Calculated properties

[r2SCAN] HfIr₆Si₄ in P-6m2: bare Drude plasma energy = 2.56 eV, smallest eigenvalue of the unscreened plasma frequency tensor = 2.42 eV, total solar absorptance of an opaque surface = 51 %, visible transmittance T_vis at a film thickness of 10 nm = 22 %, width of the hyperbolic region = 0.00 eV, absorptive part ε2 of the interband dielectric function averaged from 800 to 2500 nm = 23
[r2SCAN+rVV10 shifted to the HSE06 gap] NaAlGeSe₃ in P2₁/m: refractive index at 589 nm for light polarized at 48° to a = 2.72, RI at 589 nm (36° from the c axis) = 3.02, refractive index nb at 589 nm = 3.73
[r2SCAN] Sr₂YAsO₆ in Fm-3m: me* = 0.52 m0
[r2SCAN+rVV10] CsLiPaS₃ in Cmcm: size of the Li NMR quadrupolar coupling CQ = 0.056 MHz, Li NQR frequency ν_NQR (highest line) = 0.031 MHz
[r2SCAN] ZrTi₃Rh₂ in P4mm: Zr 4d PDOS at EF (states/eV/Zr atom) = 0.51, Ti 3d PDOS at EF (states/eV/Ti atom) = 0.50, Rh 4d PDOS at EF (states/eV/Rh atom) = 0.28
[r2SCAN+rVV10 shifted to the HSE06 gap] FeZr₆Cl₁₅ in Im-3m: α_direct at λ = 589 nm = 6.3 per μm, theoretical maximum power conversion efficiency of a 0.5 μm thick solar cell from direct absorption = 3.8 %
[r2SCAN] CaY2Ga6 in P6/mmm: elastic constant C11 = 179 GPa, elastic constant C12 = 52.2 GPa, elastic constant C13 = 24.3 GPa, elastic constant C33 = 111 GPa, elastic constant C44 = 47.0 GPa
[r2SCAN] TaFeNiIr in Pmmm: magnitude of ms(Ta) with SOC = 0.33 μB, magnitude of ms(Fe) with SOC = 2.35 μB, total spin mag. moment incl. SO coupling = 1.87 μB per formula unit